DFT results

compound	space group	system	functional	lattice thermal conductivity in its best direction at 300 K by the Boltzmann equation in PBEsol [W/(m K)]	mean lattice thermal conductivity with one isotope of each element at 300 K by the Boltzmann equation in PBEsol [W/(m K)]	share of the heat-carrying phonons' scattering that is by four-phonon collisions at 300 K by the Boltzmann equation in PBEsol [%]	free path beyond which half of the heat is carried at 300 K by the Boltzmann equation in PBEsol [nm]	lattice thermal conductivity along a at 300 K by the Boltzmann equation in PBEsol [W/(m K)]	lattice thermal conductivity along b at 300 K by the Boltzmann equation in PBEsol [W/(m K)]
HgZn2Te3	Cc	temperature: 300	GGA-PBEsol	2.43	2.25	23.2	151.0	2.40	1.96
ZnCo2O4	Fd-3m, cubic	temperature: 300	GGA-PBEsol	49.94	51.77	4.5	177.1	49.94	49.94